Calculated properties

We ran r²SCAN-D4/SMD//B3LYP-D4 on HF + Sn(OH)2(CH3)(OSn(OH)2(CH3)) → SnF(OH)2(CH3) + Sn(OH)3(CH3) (in water) (undissociated solutes at 1 mol L⁻¹ in pure water, no explicit solvent molecules) (remark: checked against only a few measurements; the continuum hydrates HF too weakly) and found that its free energy of reaction ΔGr (T = 25 °C) is -46.9 kJ/mol.
We ran ωB97M-V/C-PCM//B3LYP-D4 on HF + Ge(OH)3(OGe(OH)3) → GeF(OH)3 + Ge(OH)4 (in water) (undissociated solutes at 1 mol L⁻¹ in pure water, no explicit solvent molecules) (remark: checked against only a few measurements) and found that its free energy of reaction ΔGr (T = 25 °C) is -22.6 kJ/mol.
We ran LC-ωPBE-D3(BJ)/SMD//B3LYP-D4 on NH3 + Si(OH)(OSiH3)3 → Si(NH2)(OSiH3)3 + H2O (in water) (undissociated solutes at 1 mol L⁻¹ in pure water, no explicit solvent molecules) (remark: checked against only a few measurements) and found that its free energy of reaction ΔGr (T = 25 °C) is 40.6 kJ/mol.
We ran r²SCAN-D4/SMD//B3LYP-D4 on HCl + Si(OH)(SiH3)3 → SiCl(OH)(SiH3)2 + SiH4 (in water) (undissociated solutes at 1 mol L⁻¹ in pure water, no explicit solvent molecules) (remark: checked against only a few measurements) and found that its free energy of reaction ΔGr (T = 25 °C) is -97.9 kJ/mol.
We ran PBE0-D3(BJ)/SMD//B3LYP-D4 on H2O + GeH2(SiH3)2 → H2 + GeH(OH)(SiH3)2 (in water) (undissociated solutes at 1 mol L⁻¹ in pure water, no explicit solvent molecules) (remark: checked against only a few measurements) and found that its free energy of reaction ΔGr (T = 25 °C) is 16.5 kJ/mol.
We ran PBE0-D3(BJ)/SMD//B3LYP-D4 on H2O2 + SiH2(GeH3)2 → H2O + SiH(OH)(GeH3)2 (in water) (undissociated solutes at 1 mol L⁻¹ in pure water, no explicit solvent molecules) (remark: checked against only a few measurements) and found that its free energy of reaction ΔGr (T = 25 °C) is -395.4 kJ/mol.
We ran r²SCAN-D4/SMD//B3LYP-D4 on HCl + Sn(OH)3(OSn(OH)3) → SnCl(OH)3 + Sn(OH)4 (in water) (undissociated solutes at 1 mol L⁻¹ in pure water, no explicit solvent molecules) (remark: checked against only a few measurements) and found that its free energy of reaction ΔGr (T = 25 °C) is -65.9 kJ/mol.
When the aqueous reaction HOOCCOOH + Hf(OH)3(OHf(OH)3) → Hf(OH)3(OC(O)(C(O)(OH))) + Hf(OH)4 (undissociated solutes at 1 mol L⁻¹ in pure water, no explicit solvent molecules) is calculated with LC-ωPBE-D3(BJ)/SMD//B3LYP-D4 (remark: checked against only a few measurements), the free energy of reaction ΔGr (T = 25 °C) is -5.6 kJ/mol.
When the aqueous-phase reaction of H3PO4 with SiH(OH)(SiH3)2 to form P(O)(OH)2(OSiH(OH)(SiH3)) and SiH4 (undissociated solutes at 1 mol L⁻¹ in pure water, no explicit solvent molecules) is calculated with ωB97M-V/SMD//B3LYP-D4 (remark: checked against only a few measurements), the free energy of reaction ΔGr (T = 25 °C) is -105.8 kJ/mol and the electronic energy change of the reaction is -111.6 kJ/mol.
When CH3C(O)OOH + Ge(OH)(GeH3)(SiH3)2 → CH3COOH + Ge(OH)(SiH3)2(OGeH3) (in water) (undissociated solutes at 1 mol L⁻¹ in pure water, no explicit solvent molecules) is calculated with DLPNO-CCSD(T)/CBS//B3LYP-D4 plus ωB97M-V/SMD solvation (remark: checked against only a few measurements), the free energy of reaction ΔGr (T = 25 °C) is -366.3 kJ/mol.
When the aqueous reaction HF + As(OH)2(OAs(OH)2) → AsF(OH)2 + As(OH)3 (undissociated molecules at 1 mol/L in pure water, no explicit solvent) is calculated with DLPNO-CCSD(T)/CBS//B3LYP-D4 plus ωB97M-V/SMD solvation (remark: checked against only a few measurements; the continuum hydrates HF too weakly), the free energy of reaction ΔGr (T = 25 °C) is -33.0 kJ/mol.
When the aqueous reaction HF + H11N7Si4 (SMILES N[Si]12N[SiH]3N[SiH](N[SiH](N3)N1)N2) → H12FN7Si4 (SMILES N[SiH]1N[SiH]2N[SiH](N1)N[Si](N)(F)N2) (undissociated solutes at 1 mol L⁻¹ in pure water, no explicit solvent molecules) is calculated with ωB97M-V/SMD//B3LYP-D4 (remark: checked against only a few measurements; the continuum hydrates HF too weakly), the free energy of reaction ΔGr (T = 25 °C) is -132.0 kJ/mol and the electronic energy change of the reaction is -160.2 kJ/mol.
When H2O + Si(OH)2(OSiH3)2 → SiH3(OH) + Si(OH)3(OSiH3) (in water) (undissociated solutes at 1 mol L⁻¹ in pure water, no explicit solvent molecules) is calculated with DLPNO-CCSD(T)/CBS//B3LYP-D4 plus ωB97M-V/SMD solvation (remark: checked against only a few measurements), the free energy of reaction ΔGr (T = 25 °C) is 8.4 kJ/mol.
We ran ωB97M-V/SMD//B3LYP-D4 on H2O + GaCl2(NH2)(H2O) → NH3 + GaCl2(OH)(H2O) (in water) (undissociated solutes at 1 mol L⁻¹ in pure water, no explicit solvent molecules) (remark: checked against only a few measurements) and found that its free energy of reaction ΔGr (T = 25 °C) is 48.6 kJ/mol and its electronic energy change of the reaction is 62.2 kJ/mol.
When the aqueous reaction H2O + Si(OH)(OSiH3)2(NHSiH3) → SiH3(OH) + Si(OH)2(OSiH3)(NHSiH3) (undissociated molecules at 1 mol/L in pure water, no explicit solvent) is calculated with ωB97M-V/C-PCM//B3LYP-D4 (remark: checked against only a few measurements), the free energy of reaction ΔGr (T = 25 °C) is 4.1 kJ/mol.
We ran r²SCAN-D4/SMD//B3LYP-D4 on the aqueous reaction H3PO4 + [In(OH)3(NH2)]⁻ → NH3 + [P(O)(OH)2(OIn(OH)3)]⁻ (undissociated solutes at 1 mol L⁻¹ in pure water, no explicit solvent molecules) (remark: checked against only a few measurements) and found that its free energy of reaction ΔGr (T = 25 °C) is -118.5 kJ/mol.
We ran ωB97M-V/C-PCM//B3LYP-D4 on the aqueous reaction HF + Si(OH)(OSiH3)3 → SiF(OSiH3)3 + H2O (undissociated molecules at 1 mol/L in pure water, no explicit solvent) (remark: checked against only a few measurements) and found that its free energy of reaction ΔGr (T = 25 °C) is -30.3 kJ/mol.
When the aqueous reaction between Si(OH)(CH3)2(OSi(OH)3) and HF yielding SiF(OH)(CH3)2 plus Si(OH)4 (undissociated solutes at 1 mol L⁻¹ in pure water, no explicit solvent molecules) is calculated with ωB97M-V/SMD//B3LYP-D4 (remark: checked against only a few measurements; the continuum hydrates HF too weakly), the free energy of reaction ΔGr (T = 25 °C) is -39.1 kJ/mol and the electronic energy change of the reaction is -28.6 kJ/mol.
We ran ωB97M-V/C-PCM//B3LYP-D4 on the aqueous-phase process H3PO4 + GaCl2(NH2)(H2O) → NH3 + P(O)(OH)2(OGaCl2(H2O)) (undissociated solutes at 1 mol L⁻¹ in pure water, no explicit solvent molecules) (remark: checked against only a few measurements) and found that its free energy of reaction ΔGr (T = 25 °C) is 18.2 kJ/mol.
When HCl + Ga(OH)2(NH2)(H2O) → NH3 + GaCl(OH)2(H2O) (in water) (undissociated solutes at 1 mol L⁻¹ in pure water, no explicit solvent molecules) is calculated with ωB97M-V/C-PCM//B3LYP-D4 (remark: checked against only a few measurements), the free energy of reaction ΔGr (T = 25 °C) is -23.7 kJ/mol.
When the aqueous-phase reaction of In(OH)2(OInF(OH)(H2O))(H2O) with HCl to give InFCl(OH)(H2O) and In(OH)3(H2O) (undissociated solutes at 1 mol L⁻¹ in pure water, no explicit solvent molecules) is calculated with PBE0-D3(BJ)/SMD//B3LYP-D4 (remark: checked against only a few measurements), the free energy of reaction ΔGr (T = 25 °C) is -49.9 kJ/mol.
We ran ωB97M-V/SMD//B3LYP-D4 on the aqueous reaction H2O + [PH(O)2(OPH(O)(OH))]⁻ → PH(O)(OH)2 + [PH(O)2(OH)]⁻ (undissociated molecules at 1 mol/L in pure water, no explicit solvent) (remark: checked against only a few measurements) and found that its free energy of reaction ΔGr (T = 25 °C) is -2.8 kJ/mol and its electronic energy change of the reaction is 14.9 kJ/mol.
We ran LC-ωPBE-D3(BJ)/SMD//B3LYP-D4 on the aqueous reaction between SiF3(N(SiH3)2) and H2O2 yielding SiF3(OOH) plus SiH3(NHSiH3) (undissociated solutes at 1 mol L⁻¹ in pure water, no explicit solvent molecules) (remark: checked against only a few measurements) and found that its free energy of reaction ΔGr (T = 25 °C) is 10.9 kJ/mol.
We ran ωB97M-V/C-PCM//B3LYP-D4 on the aqueous reaction H2O + SiBr(SiH3)3 → HBr + Si(OH)(SiH3)3 (undissociated molecules at 1 mol/L in pure water, no explicit solvent) (remark: checked against only a few measurements) and found that its free energy of reaction ΔGr (T = 25 °C) is 20.0 kJ/mol.
When the aqueous reaction H2O + Ge(GeH3)3(OGeH3) → GeH3(OH) + Ge(OH)(GeH3)3 (undissociated molecules at 1 mol/L in pure water, no explicit solvent) is calculated with ωB97M-V/C-PCM//B3LYP-D4 (remark: checked against only a few measurements), the free energy of reaction ΔGr (T = 25 °C) is -2.6 kJ/mol.
We ran LC-ωPBE-D3(BJ)/SMD//B3LYP-D4 on H2O + Ge(OH)(GeH3)(SiH3)2 → GeH4 + Ge(OH)2(SiH3)2 (in water) (undissociated solutes at 1 mol L⁻¹ in pure water, no explicit solvent molecules) (remark: checked against only a few measurements) and found that its free energy of reaction ΔGr (T = 25 °C) is -2.9 kJ/mol.
We ran ωB97M-V/SMD//B3LYP-D4 on the aqueous-phase process Si(OH)3(NH2) + H3PO4 → NH3 + Si(OH)3(OP(O)(OH)2) (undissociated solutes at 1 mol L⁻¹ in pure water, no explicit solvent molecules) (remark: checked against only a few measurements) and found that its free energy of reaction ΔGr (T = 25 °C) is -37.0 kJ/mol and its electronic energy change of the reaction is -47.6 kJ/mol.
When SiF(NH2)2(NHSiH3) + H2O → SiH3(NH2) + SiF(OH)(NH2)2 (in water) (undissociated solutes at 1 mol L⁻¹ in pure water, no explicit solvent molecules) is calculated with r²SCAN-D4/SMD//B3LYP-D4 (remark: checked against only a few measurements), the free energy of reaction ΔGr (T = 25 °C) is -41.8 kJ/mol.
When HF + Sn(OH)3(OIn(OH)2(H2O)) → InF(OH)2(H2O) + Sn(OH)4 (in water) (undissociated solutes at 1 mol L⁻¹ in pure water, no explicit solvent molecules) is calculated with PBE0-D3(BJ)/SMD//B3LYP-D4 (remark: checked against only a few measurements; the continuum hydrates HF too weakly), the free energy of reaction ΔGr (T = 25 °C) is -39.4 kJ/mol.
When the aqueous-phase reaction of Y(OH)2(OSi(OH)3)(H2O) with HCl to give Si(OH)4 and YCl(OH)2(H2O) (undissociated solutes at 1 mol L⁻¹ in pure water, no explicit solvent molecules) is calculated with LC-ωPBE-D3(BJ)/SMD//B3LYP-D4 (remark: checked against only a few measurements), the free energy of reaction ΔGr (T = 25 °C) is -57.7 kJ/mol.
We ran PBE0-D3(BJ)/SMD//B3LYP-D4 on the aqueous reaction H2O + [P(O)2(OH)(OP(O)(OH)2)]⁻ → H3PO4 + [P(O)2(OH)2]⁻ (undissociated solutes at 1 mol L⁻¹ in pure water, no explicit solvent molecules) (remark: checked against only a few measurements) and found that its free energy of reaction ΔGr (T = 25 °C) is 3.3 kJ/mol.
When the aqueous reaction H2O + H8O13Si8 (SMILES O[Si]12O[SiH]3O[SiH]4O[SiH]5O[SiH](O3)O[SiH](O[SiH](O5)O[SiH](O4)O1)O2) → H10O14Si8 (SMILES O[SiH]1O[SiH]2O[SiH]3O[SiH](O1)O[SiH]1O[SiH](O3)O[SiH](O2)O[Si](O)(O)O1) (undissociated molecules at 1 mol/L in pure water, no explicit solvent) is calculated with ωB97M-V/SMD//B3LYP-D4 (remark: checked against only a few measurements), the free energy of reaction ΔGr (T = 25 °C) is 22.9 kJ/mol and the electronic energy change of the reaction is -5.3 kJ/mol.